Computed values

LAK with a full core hole on r2SCAN geometries predicts that an O atom (neighbours Zn at 2.02 Å (which has 4 O), Zn at 2.04 Å (4 O), In at 2.06 Å (5 O), In at 2.16 Å (6 O)) in a-InGaZnO4 (defect-free, quenched sample 4, 1 eV broadening, energy scale calibrated to ZnO's measured peak) (remark: such values missed their lab check; a learned potential made the glass) has an onset of the O K-edge absorption (where the cross-section reaches 0.25 Mb) of 531.81 eV, a centroid of the O K-edge absorption (over 528 to 548 eV) of 538.56 eV, a peak energy of the O K-edge absorption (1st of 3 peaks) of 535.0 eV, a peak energy of the O K-edge absorption (2nd of 3 peaks) of 537.9 eV and a peak energy of the O K-edge absorption (3rd of 3 peaks) of 539.7 eV.